First-principles data

1. MnPtNi2N (P4/mmm): DFT (r2SCAN) density of states within about 0.4 eV of the Fermi energy 0.699 states/eV per atom, spin polarisation near the Fermi level -25.80 %, maximum spin magnetic moment on a single atom 3.332 μB
2. monoclinic OsInO4 (P2_1/c): DFT (PBEsol) density of states within about 0.4 eV of the Fermi energy 0.579 states/eV per atom, spin polarisation near the Fermi level -4.12 %, G_Hill 77.90 GPa, isotropic Young's modulus in the Voigt–Reuss–Hill (VRH) scheme 206.4 GPa, max. Γ phonon freq. (computed cell) 705.8 1/cm, maximum spin magnetic moment on a single atom 0.229 μB
3. monoclinic Sr6Ag3AlSn2 (C2), uniaxial [001] strain of -1%: hybrid DFT (HSE06) density of states within about 0.4 eV of the Fermi energy 0.515 states/eV per atom, E_strain 0.495 meV per atom, σ_uniaxial (tensile > 0) -0.505 GPa
4. cubic Cu3RhAl4 (Im-3m): hybrid DFT (HSE06) density of states within about 0.4 eV of the Fermi energy 0.183 states/eV per atom, max. Γ phonon freq. (computed cell) 327.9 1/cm
5. BaSrPd4Sn4 (P-1): DFT (r2SCAN) density of states within about 0.4 eV of the Fermi energy 0.449 states/eV per atom, max. Γ phonon freq. (computed cell) 190.0 1/cm
6. orthorhombic CaCoAuGe2 (F222): PBEsol+SOC density of states within about 0.4 eV of the Fermi energy 0.596 states/eV per atom, maximum spin magnetic moment on a single atom 1.130 μB, largest magnitude of the atomic orbital moment μL 0.089 μB
7. TiAl (Pmma): optB88-vdW density of states within about 0.4 eV of the Fermi energy 0.966 states/eV per atom
8. tetragonal Hf4TaW3Si4 (I-42m), -0.75% biaxial strain parallel to (001): DFT (LDA) density of states within about 0.4 eV of the Fermi energy 0.479 states/eV per atom
9. trigonal ZrTi (P-3m1), 2/2 SL: HSE12 density of states within about 0.4 eV of the Fermi energy 0.572 states/eV per atom
10. monoclinic Hf3ZrGeSi (C2): SG4 density of states within about 0.4 eV of the Fermi energy 0.504 states/eV per atom, energy relative to the composition-weighted average of Hf4GeSi and Zr4GeSi in their I422 forms 1.415 meV per atom
11. triclinic TaWNb8 (P-1): BEEF-vdW density of states within about 0.4 eV of the Fermi energy 1.313 states/eV per atom, energy relative to the composition-weighted average of WNb4 and TaNb4 in their C2/m forms -5.022 meV per atom
12. tetragonal ZrTi2ZnIn2 (I4/mmm): DFT (PBEsol) density of states within about 0.4 eV of the Fermi energy 0.871 states/eV per atom
13. tetragonal RhCdAuZn3 (I4/mmm): DFT (r2SCAN) density of states within about 0.4 eV of the Fermi energy 0.272 states/eV per atom, max. Γ phonon freq. (computed cell) 235.9 1/cm, energy relative to the composition-weighted average of RhAu2Zn3 and RhCd2Zn3 in their P4/mmm forms -23.84 meV per atom
14. Hf2TaSn (Ama2): DFT (PBEsol) density of states within about 0.4 eV of the Fermi energy 1.164 states/eV per atom, G_Hill 29.05 GPa, isotropic Young's modulus in the Voigt–Reuss–Hill (VRH) scheme 81.40 GPa, max. Γ phonon freq. (computed cell) 210.1 1/cm, energy relative to the composition-weighted average of Hf3Sn and Ta3Sn in their Pm-3n forms 43.37 meV per atom, VRH Poisson's ratio 0.401
15. orthorhombic RuPt (Pmma), lattice parameters set to FePt values: hybrid DFT (HSE06) density of states within about 0.4 eV of the Fermi energy 1.118 states/eV per atom
16. tetragonal CaZn2Si2 (I4/mmm): DFT (PBEsol) (remark: doubtful: it relaxed to a cell whose proportions differ from the given one's by over 8%) density of states within about 0.4 eV of the Fermi energy 0.231 states/eV per atom
17. GeSb3 (R-3m): HSEsol (remark: doubtful) density of states within about 0.4 eV of the Fermi energy 0.350 states/eV per atom, enthalpy of mixing ΔH_mix with respect to pure R-3m antimony and R-3m germanium 42.53 meV per atom
18. NbCo (P4/mmm): HSE12s density of states within about 0.4 eV of the Fermi energy 0.889 states/eV per atom, max. Γ phonon freq. (computed cell) 283.4 1/cm
19. IrCo2Al2Ga (I4/mmm): DFT (r2SCAN) density of states within about 0.4 eV of the Fermi energy 0.306 states/eV per atom, spin polarisation near the Fermi level 35.18 %, max. Γ phonon freq. (computed cell) 398.5 1/cm, maximum spin magnetic moment on a single atom 0.543 μB, energy relative to the composition-weighted average of IrCo2Al3 and IrCo2Ga3 in their P4/mmm forms 13.39 meV per atom
20. orthorhombic CrFeCoGaC (Pmmm): DFT (r2SCAN) density of states within about 0.4 eV of the Fermi energy 0.634 states/eV per atom, spin polarisation near the Fermi level -34.61 %, max. Γ phonon freq. (computed cell) 709.1 1/cm, maximum spin magnetic moment on a single atom 1.953 μB, energy relative to the composition-weighted average of CrCo2GaC and CrFe2GaC in their P4/mmm forms 1.784 meV per atom
21. orthorhombic CaMnRhAs2 (F222): optB86b-vdW density of states within about 0.4 eV of the Fermi energy 0.606 states/eV per atom
22. orthorhombic Sc2Co3Ir3B4 (Cmmm): AM05 density of states within about 0.4 eV of the Fermi energy 0.515 states/eV per atom
23. rhombohedral NiPt2Se6 (R-3): r2SCAN+D3(BJ) density of states within about 0.4 eV of the Fermi energy 0.365 states/eV per atom, max. Γ phonon freq. (computed cell) 266.8 1/cm, energy relative to the composition-weighted average of NiSe2 and PtSe2 in their P-3m1 forms 12.58 meV per atom
24. tetragonal Mg6NiPtPd4 (I4/mmm): DFT (PBEsol) density of states within about 0.4 eV of the Fermi energy 0.301 states/eV per atom, G_Hill 47.66 GPa, isotropic Young's modulus in the Voigt–Reuss–Hill (VRH) scheme 124.9 GPa, max. Γ phonon freq. (computed cell) 328.9 1/cm, energy relative to the composition-weighted average of Mg3PtPd2 and Mg3NiPd2 in their P4/mmm forms -6.893 meV per atom, VRH Poisson's ratio 0.310
25. Rb3WS4 (I-43m): DFT (LDA) density of states within about 0.4 eV of the Fermi energy 0.510 states/eV per atom
26. monoclinic ZrTe2Se (P2_1/m): rVV10 (remark: doubtful: this method may have relaxed the cell to another structure than the given one) density of states within about 0.4 eV of the Fermi energy 0.277 states/eV per atom, max. Γ phonon freq. (computed cell) 219.0 1/cm
27. cubic Fe3O4 (Fd-3m): DFT (r2SCAN) density of states within about 0.4 eV of the Fermi energy 0.477 states/eV per atom, spin polarisation near the Fermi level -99.90 %, maximum spin magnetic moment on a single atom 3.962 μB [lab value: ordered moment = 3.82 μB (single crystal, for Fe, 298 K, A (tetrahedral) site, 1.2% Ti, room temperature uncertain)]
28. hexagonal ZrAuIn (P-6m2): r2SCAN+SOC (remark: doubtful: the cell's symmetry or starting geometry may have kept it from a lower structure) density of states within about 0.4 eV of the Fermi energy 0.565 states/eV per atom
29. cubic MgScCo4 (F-43m): DFT (PBEsol) density of states within about 0.4 eV of the Fermi energy 1.147 states/eV per atom, spin polarisation near the Fermi level -51.61 %, G_Hill 54.86 GPa, isotropic Young's modulus in the Voigt–Reuss–Hill (VRH) scheme 145.9 GPa, stiffness matrix element C11 194.7 GPa, stiffness matrix element C12 117.5 GPa
30. rhombohedral W2NiAl3 (R-3m): WC density of states within about 0.4 eV of the Fermi energy 0.372 states/eV per atom
31. orthorhombic CaPd3Au2 (Cmmm): hybrid DFT (HSE06) density of states within about 0.4 eV of the Fermi energy 0.345 states/eV per atom
32. orthorhombic Co2Al2PbSi (Imma): DFT (PBEsol) density of states within about 0.4 eV of the Fermi energy 0.449 states/eV per atom, spin polarisation near the Fermi level 9.01 %, G_Hill 64.84 GPa, isotropic Young's modulus in the Voigt–Reuss–Hill (VRH) scheme 164.0 GPa, maximum spin magnetic moment on a single atom 0.511 μB, VRH Poisson's ratio 0.265